Calculated properties

With GGA-PBEsol, we obtain for Hf on Rh's site at the 1/2⟨110⟩ edge dislocation in Rh (Fm-3m) (Burgers vector 1/2⟨110⟩, line along ⟨112⟩, glide plane (111), one defect per 9.3 Å of line) a nearest-neighbor distance of Hf at the dislocation core of 2.62 Å, a Löwdin atomic charge of Hf at the dislocation core of 0.12 e, a distance r from the core center, most stable site of 3.0 Å and an excess Voronoi cell volume at its preferred segregation site in the solute-free core of 6.7 %.